First-principles data

hydroxylated (-111) surface of monoclinic HfO2 with 2.3 terminal and 2.3 bridging OH groups per nm², surface Hf atom (bonded to 6 O, and to O of the adsorbate; 1.5 Å below the adsorbate-free surface's top heavy atom) beside the adsorbed product of the step O-ZnEt* + H2O → O-Zn(OH)* + C2H6 (earlier: ZnEt2 binds at O-H and loses Et as C2H6), adsorbed at a surface density of 0.76 × 10¹⁴ per cm² by HSE06 ΔSCF on r2SCAN+rVV10 geometries (remark: its lab check passed, but had no case like this; its calibration, in a metal, may not carry over; the product may have lower forms; less sure for a transition metal in a compound) → core-level Hf 4f7/2 binding energy (from the vacuum level of the adsorbate-free surface, calibrated to one measured line) 21.45 eV